DFT results

Y₄PS₃ (space group I4/mmm) / r2SCAN / single-crystal elastic constant C11 235 GPa / single-crystal elastic constant C12 29.2 GPa / single-crystal elastic constant C13 28.9 GPa / single-crystal elastic constant C33 223 GPa / single-crystal elastic constant C44 38.4 GPa / single-crystal elastic constant C66 38.4 GPa
ScHfAu2Ga2 (space group P-6m2) / r2SCAN / single-crystal elastic constant C11 234 GPa / single-crystal elastic constant C12 105 GPa / single-crystal elastic constant C13 90.0 GPa / single-crystal elastic constant C33 142 GPa / single-crystal elastic constant C44 60.9 GPa
Sn3O4 (space group P21/c) / r2SCAN+rVV10 / single-crystal elastic constant C46 5.3 GPa
Ni₅SnAs₂ (space group Immm) / r2SCAN / single-crystal elastic constant C44 66.1 GPa / single-crystal elastic constant C55 47.2 GPa / single-crystal elastic constant C66 69.0 GPa
C₁₀H₈Br₂Fe (space group P2₁) / r2SCAN+rVV10 / single-crystal elastic constant C44 11.5 GPa / single-crystal elastic constant C55 5.7 GPa / single-crystal elastic constant C66 8.4 GPa / single-crystal elastic constant C15 0.2 GPa / single-crystal elastic constant C25 -3.4 GPa / single-crystal elastic constant C35 0.2 GPa
Ni₂InSe₃ (space group P3̄m1) / r2SCAN / single-crystal elastic constant C11 118 GPa / single-crystal elastic constant C12 37.8 GPa / single-crystal elastic constant C13 43.1 GPa / single-crystal elastic constant C33 86.7 GPa / single-crystal elastic constant C44 30.6 GPa / single-crystal elastic constant C14 11.1 GPa
Ca2Rh2Zn3Ga (space group Cm) / r2SCAN / single-crystal elastic constant C44 50.5 GPa / single-crystal elastic constant C55 22.8 GPa / single-crystal elastic constant C66 27.5 GPa / single-crystal elastic constant C15 -2.8 GPa / single-crystal elastic constant C25 2.6 GPa / single-crystal elastic constant C35 6.5 GPa
CoRh2GeO6 (space group R3) / r2SCAN+U / single-crystal elastic constant C11 369 GPa / single-crystal elastic constant C12 173 GPa / single-crystal elastic constant C13 169 GPa / single-crystal elastic constant C33 297 GPa / single-crystal elastic constant C44 114 GPa / single-crystal elastic constant C14 -10.7 GPa
AuTe2Cl (space group Cmcm) / r2SCAN+rVV10 / single-crystal elastic constant C44 13.6 GPa / single-crystal elastic constant C55 47.4 GPa / single-crystal elastic constant C66 6.7 GPa
AlBC (space group P6̄m2) / r2SCAN / single-crystal elastic constant C11 598 GPa / single-crystal elastic constant C12 86.7 GPa / single-crystal elastic constant C13 40.9 GPa / single-crystal elastic constant C33 261 GPa / single-crystal elastic constant C44 127 GPa
MgGaAlS₄ (space group I4̄) / r2SCAN / single-crystal elastic constant C16 -2.5 GPa
Sc₅CoIn₄ (space group P4/mmm) / r2SCAN / single-crystal elastic constant C11 113 GPa / single-crystal elastic constant C12 51.0 GPa / single-crystal elastic constant C13 64.9 GPa / single-crystal elastic constant C33 98.0 GPa / single-crystal elastic constant C44 64.1 GPa / single-crystal elastic constant C66 55.4 GPa
La2Mg3Zn3Ge3 (space group P-62m) / r2SCAN / single-crystal elastic constant C11 147 GPa / single-crystal elastic constant C12 34.1 GPa / single-crystal elastic constant C13 33.5 GPa / single-crystal elastic constant C33 148 GPa / single-crystal elastic constant C44 64.8 GPa
Ca3Au (space group Cmcm) / r2SCAN / single-crystal elastic constant C11 43.6 GPa / single-crystal elastic constant C12 23.1 GPa / single-crystal elastic constant C13 24.4 GPa / single-crystal elastic constant C22 36.3 GPa / single-crystal elastic constant C23 16.6 GPa / single-crystal elastic constant C33 35.9 GPa
Sc₃Ru₂Cu (space group P4/mmm) / r2SCAN / single-crystal elastic constant C11 232 GPa / single-crystal elastic constant C12 81.2 GPa / single-crystal elastic constant C13 81.6 GPa / single-crystal elastic constant C33 188 GPa / single-crystal elastic constant C44 47.8 GPa / single-crystal elastic constant C66 49.9 GPa
RbV3O8 (space group P21/m) / r2SCAN / single-crystal elastic constant C11 94.3 GPa / single-crystal elastic constant C12 33.5 GPa / single-crystal elastic constant C13 10.7 GPa / single-crystal elastic constant C22 73.0 GPa / single-crystal elastic constant C23 4.9 GPa / single-crystal elastic constant C33 53.7 GPa